According to rev-vdW-DF2 on r2SCAN+rVV10 geometries, the reaction Si-O + NH3 → Si-NH2 + H-O of one molecule with one Si-O bond in non-crystalline SiO2 (one scissile bond of 1.63 Å selected for a low-lying transition state, with 4 O around the target Si and 2 Si around the leaving O, whose other bond is at 143° to it) (remark: barely checked against measurements; a learned potential made the glass; probably about 0.2 eV too low, to judge by coupled cluster on molecules) has a transition-state energy (relative to the free gas and the empty glass) of 0.39 eV.